Simulation summary

Q: What does transition-state theory on r2SCAN+rVV10 give for the reaction HfCp(NMe2)3 → C11H22HfN3* + H* (by C-H scission; HfCp(NMe2)3 = (cyclopentadienyl)tris(dimethylamido)hafnium) at a full inhibitor layer of trimethoxy(phenyl)silane (bound by SiPh(OMe)3 → SiC9H13O3* + ½ H2; 1.3 per nm²) on pristine W(110) (10 Pa gas pressure, 1.48 nm² cell) (remark: not checked against measurements; other bonds change too; with estimated vibrations)?
A: The log10 of the reverse rate constant in s⁻¹ (250 °C) is -1.6.

Q: What does transition-state theory on rev-vdW-DF2//r2SCAN+rVV10 give for the reaction RuO4 → RuO3* + O* at a full inhibitor layer of acetylacetone (enol) (bound by Hacac → C5H7O2* + ½ H2; 3.4 per nm²), less one molecule per cell, on TiN(100) (clean surface) (10 Pa gas pressure, 1.78 nm² cell) (remark: not checked against measurements; from a constrained structure, not a true saddle; other bonds change too; with estimated vibrations)?
A: The log10 of the reverse rate constant in s⁻¹ (250 °C) is 7.0.

Task: estimate the transition-state theory on optB88-vdW//r2SCAN+rVV10 result for the reaction Ti(NMe2)4 → C8H23N4Ti* + H* (by C-H scission; Ti(NMe2)4 = tetrakis(dimethylamido)titanium) at a full inhibitor layer of (dimethylamino)trimethylsilane (bound by SiMe3(NMe2) → SiC5H14N* + ½ H2; 1.9 per nm²), less one molecule per cell, on pristine Ru(0001) (10 Pa gas pressure, 1.57 nm² cell) (remark: not checked against measurements; an unconfirmed saddle; the inhibitors move aside, over an unknown barrier; with estimated vibrations).
Answer: log10 of the reverse rate constant in s⁻¹ (250 °C) 4.2 and log10 of the reaction probability per collision (250 °C) 0.0